DFT results

r2SCAN run on La2PdGa7 (P-4m2) finished: product of resistivity and electron mean free path along the least favourable axis = 40.4 ×10⁻¹⁶ Ω m²
r2SCAN run on IrRh (R-3m, no. 166) finished: product of resistivity and electron mean free path along the least favourable axis = 4.00 ×10⁻¹⁶ Ω m²
r2SCAN run on BiPd2Sr (Pna2_1, no. 33) finished: product of resistivity and electron mean free path along the least favourable axis = 79.4 ×10⁻¹⁶ Ω m²
r2SCAN run on RhCa2Sr (Cmcm, no. 63) finished: product of resistivity and electron mean free path along the least favourable axis = 27.2 ×10⁻¹⁶ Ω m²